DFT results

r²SCAN run on Hf2MoWFe8 (space group #156) finished: N(E) within ~0.4 eV of E_F = 0.923 states/eV per atom, spin polarization P close to the Fermi level = 25.58 %, maximum local spin moment = 2.466 μB
PBE run on Ba2TaSnO6 (space group #123), antimony replacing tin, 1 in 4 finished: N(E) within ~0.4 eV of E_F = 0.086 states/eV per atom
PBEsol run on BaSrRh4Ge4 (space group #12), neutral vacant germanium site (site 1 of 2), 30-atom cell finished: N(E) within ~0.4 eV of E_F = 0.375 states/eV per atom
PBE run on EuAg4Sb2 (space group #166), gold replacing silver (6-fold site), 25% Au (remark: doubtful) finished: N(E) within ~0.4 eV of E_F = 0.558 states/eV per atom, spin polarization P close to the Fermi level = 69.43 %
LDA run on Ta2Hf2CN3 (space group #187), tungsten replacing hafnium, 1 in 8 finished: N(E) within ~0.4 eV of E_F = 0.308 states/eV per atom
PBEsol run on δ′-Ti2N, neutral oxygen interstitial defect, 30-atom cell finished: N(E) within ~0.4 eV of E_F = 0.476 states/eV per atom
r²SCAN run on TaWMo2P4 (space group #38), sulfur replacing phosphorus (next to 3 Mo, 1 Ta and 2 W), 12.5% S finished: N(E) within ~0.4 eV of E_F = 0.448 states/eV per atom
SCAN run on W3MoGeSi7 (space group #38), neutral vacant silicon site (next to 1 Mo, 5 Si and 4 W), 24-atom cell finished: N(E) within ~0.4 eV of E_F = 0.327 states/eV per atom
revPBE run on TaAl (space group #166), neutral vacant tantalum site, 32-atom cell finished: N(E) within ~0.4 eV of E_F = 0.686 states/eV per atom
PBEsol run on SiSn (space group P3m1), P substituting for Si (next to 4 Si), 1 in 12 finished: N(E) within ~0.4 eV of E_F = 0.216 states/eV per atom
r²SCAN run on TiHf2NbO8 (space group #12) (remark: doubtful) finished: N(E) within ~0.4 eV of E_F = 0.333 states/eV per atom
PBE run on Au7Cu (space group #12) finished: N(E) within ~0.4 eV of E_F = 0.281 states/eV per atom
LDA run on TiRu2Al (space group P4/mmm), Ag substituting for Ru, 25% Ag finished: N(E) within ~0.4 eV of E_F = 0.373 states/eV per atom
LDA run on MnFeCo2Ni4 (space group #25), copper replacing cobalt (next to 2 Co, 2 Fe, 2 Mn and 6 Ni), 25% Cu finished: N(E) within ~0.4 eV of E_F = 1.076 states/eV per atom, spin polarization P close to the Fermi level = -5.89 %, net μ_spin per cell = 19.07 μB, maximum local spin moment = 2.908 μB
LDA run on Co2NiSi6 (space group #139) finished: N(E) within ~0.4 eV of E_F = 0.252 states/eV per atom
optB86b-vdW run on ordered Sn0.375Si0.125Ge0.5 (space group #156) finished: N(E) within ~0.4 eV of E_F = 0.096 states/eV per atom
PBEsol run on AuInGa (space group F-43m), neutral In vacancy, 24-atom cell (remark: doubtful) finished: N(E) within ~0.4 eV of E_F = 0.369 states/eV per atom
r²SCAN run on rock-salt VC, titanium replacing vanadium, 12.5% Ti finished: N(E) within ~0.4 eV of E_F = 0.495 states/eV per atom
r²SCAN run on Ag2Ti2SiGe (space group #31) finished: N(E) within ~0.4 eV of E_F = 0.690 states/eV per atom
LDA run on WVS4 (space group #187) finished: N(E) within ~0.4 eV of E_F = 0.403 states/eV per atom, maximum local spin moment = 0.000 μB
PBEsol run on La2Mg17 (space group #166), barium replacing lanthanum, 1 in 4 finished: N(E) within ~0.4 eV of E_F = 0.477 states/eV per atom
PBEsol run on SiMoN2 (space group P3m1) finished: N(E) within ~0.4 eV of E_F = 0.132 states/eV per atom
PBE run on Hf4Nb2C3N3 (space group #6), neutral vacant niobium site (next to 4 C and 2 N), 24-atom cell finished: N(E) within ~0.4 eV of E_F = 0.179 states/eV per atom
PBE run on TaNbN (space group #157), neutral boron interstitial defect, 27-atom cell finished: N(E) within ~0.4 eV of E_F = 0.462 states/eV per atom
RPBE run on Si5CGe4 (space group #119), gallium replacing silicon (site 3 of 3), 10% Ga (remark: doubtful) finished: N(E) within ~0.4 eV of E_F = 0.152 states/eV per atom
LDA run on SnPt4Se10 (space group C2/m) finished: N(E) within ~0.4 eV of E_F = 0.237 states/eV per atom
PBEsol run on CeLaSb2Te2 (space group P4mm), neutral Te vacancy (next to 4 Ce and 1 La), 24-atom cell (remark: doubtful) finished: N(E) within ~0.4 eV of E_F = 1.132 states/eV per atom, spin polarization P close to the Fermi level = 66.88 %, net μ_spin per cell = 3.111 μB
PBEsol run on GeSi2C2Sn (space group #8) finished: N(E) within ~0.4 eV of E_F = 0.115 states/eV per atom
r²SCAN run on δ-MoN (space group #186) finished: N(E) within ~0.4 eV of E_F = 0.363 states/eV per atom
AM05 run on TiMoAl6 (space group #12), neutral nitrogen interstitial defect, 24-atom cell finished: N(E) within ~0.4 eV of E_F = 0.370 states/eV per atom
PBE run on Hf4Al3 (space group #65) finished: N(E) within ~0.4 eV of E_F = 0.471 states/eV per atom
PBEsol run on ZrTi3Cr2N6 (space group P2/m), C substituting for N (next to 4 Cr and 2 Ti), 16.7% C finished: N(E) within ~0.4 eV of E_F = 0.469 states/eV per atom, spin polarization P close to the Fermi level = 11.49 %, net μ_spin per cell = 3.723 μB, maximum local spin moment = 1.964 μB